Simulation summary

Task: estimate the r2SCAN result for a Si dangling bond (backed by three Si) near the interface of HfO2 on Si(001) (0.6 Å into the Si from interface 1, the upper (001) face of Si against HfO2, total charge -1, reaction: Si-H + H in a bond of the channel → bare Si + H2) (remark: one path at one site in one model; the products have a lower arrangement; the same calculation in HSE06 missed its lab check).
Answer: energy of the final state relative to the neutral dangling bond alone, H2 in the gas and an electron at the conduction edge of Si 0.35 eV